First-principles data

RPBE//rev-vdW-DF2 gives SiH3CH3 adsorbed on Si-terminated CoSi2(111) precovered with 5.4 CH3 per nm² (1.12 nm² cell) (remark: the same calculation in rev-vdW-DF2 missed its lab check on clean surfaces; the surface itself rearranges) an adsorption energy (negative if bound) of 0.22 eV and a change in adsorption energy from the clean surface (positive if weaker) of 0.08 eV. HSE06-D3(BJ)//r2SCAN+rVV10 predicts that the reaction ZrCl4 → ZrCl3* + Cl* (dissociative adsorption) on bare Ge(100), with buckled dimers (p(2×2)) (1.28 nm² cell) (remark: r2SCAN+rVV10 missed its lab check on barriers) has an activation barrier (from the adsorbed state) of 0.16 eV, a transition-state energy (relative to the separated reactants) of -1.26 eV and a reverse barrier of 0.02 eV. r2SCAN gives B at the bcc W Σ19 (116)[1-10] symmetric tilt boundary (areal solute density 1/0.62 nm⁻²) (remark: only its sign was checked against measurements) a Rice-Wang change in the work of separation per solute atom (negative if embrittling) (solute left where the cleavage finds it) of 0.34 eV and a change in the work of separation per area (solute left where the cleavage finds it) of 0.09 J/m². rev-vdW-DF2 on r2SCAN+rVV10 geometries predicts that the reaction Al-O + NH3 → Al-NH2 + H-O of one molecule with one Al-O bond in non-crystalline Al3O3N (for one typical Al–O bond of length 1.86 Å, Al bound to 5 O and 1 N, departing O bound to 3 Al, Al–O–Al angles of 129° and 140° to this bond) (remark: barely checked against measurements; a learned potential made the glass; other bonds change too; probably about 0.2 eV too low, to judge by coupled cluster on molecules; the search is unsure in glasses with a metal) has an activation barrier (from the molecule's lowest state beside the bond) of 1.47 eV. PBEsol on HSE06 geometries predicts that the titanium-germanium pair (TiAl–GeAl) in aluminum nitride (charge +1, spin 1/2, about Cs symmetry, nucleus: Ti with 4 N at 1.95 to 2.11 Å, part of the defect and with the most spin) (remark: transition-metal guests' couplings missed their lab check; much of the isotropic part may be the PAW potential's error; the orbital term is left out, and may be large) has an isotropic ⁴⁷Ti hyperfine coupling a of 26.3 MHz. r2SCAN gives V_N near the Si2N2O/Si(001) interface (0.2 angstroms inside the silicon from interface 1) (remark: one site in one model; the defect moves or rebonds away from this site; the same calculation in HSE06 missed its lab check) a transition level above valence band of Si (+1/0) of 0.34 eV. r2SCAN with semicore states gives an O atom (bonded to 2 Ga and 2 Zn at 1.90 to 2.14 Å) in amorphous oxide of Ga and Zn in the atomic ratio 2:1 (melt-quench model no. 6, without defects) (remark: such values missed their lab check; a learned potential made the glass) a quadrupole coupling C_Q of ¹⁷O of -2.41 MHz. HSE06 gives an erbium dopant on an aluminum site (ErAl) in Al8SbAs7 in F-43m, no. 216 (ordered alloy, 16e site, CN = 4 (As), mean bond 2.48 Å) an only stable charge of 0.00 e. DD-PBE0 on HSE06 geometries gives the lithium-copper pair (LiZn–CuZn) in zinc oxide (charge -1, spin 1/2, about Cs symmetry, nucleus: O with 3 Zn at 1.95 to 1.96 Å and 1 Cu at 2.00 Å, 2.0 Å from the atom with the most spin) an isotropic ¹⁷O hyperfine coupling a of -1.24 MHz, an axial ¹⁷O hyperfine coupling b (A∥ = a + 2b) of -3.65 MHz and a net spin on the atom (in its Voronoi cell) of 0.018 electrons. ωB97M-V/SMD//B3LYP-D4 gives the reaction intermediate for cleavage of the Al–Sb bond in AlCl2(H2O)-SbH2 (AlSb cluster model) by H3PO4 in aqueous solution (3 further explicit waters, etchant at 1 mol/L, a path on which the metal first binds the new group; at this point: with the bond whole and a new group other than water on the metal) a Al-Sb Wiberg bond order (bond to the leaving group) of 0.91, an intrinsic atomic orbital charge on the central Al of 0.89 e and an intrinsic atomic orbital charge on the leaving Sb of -0.02 e. rev-vdW-DF2 + harmonic transition-state theory predicts that outward diffusion of O at the Si/Ti-terminated TiSi(210) surface (axes b < c < a, 1.0 O atoms/nm², from its most stable site up to 2.15 Å deep to that on the surface) (remark: not checked against measurements; a host atom moved far off its site) has a log10 of the rate constant in s⁻¹ (200 °C) of 5.7, a log10 of the rate constant in s⁻¹ (300 °C) of 6.9 and a log10 of the rate constant in s⁻¹ (400 °C) of 7.8. PBEsol on HSE06 geometries gives a lithium dopant on a zirconium site (LiZr) in monoclinic zirconia in P21/c, no. 14 (charge -2, spin 1/2, about C1 symmetry, nucleus: O with 3 Zr at 2.05 to 2.20 Å, 2.72 Å from the atom with the most spin) (remark: this charge is never the stable one; the sign means little, as η is near 1) a quadrupole coupling eQVzz/h of ¹⁷O of -1.38 MHz.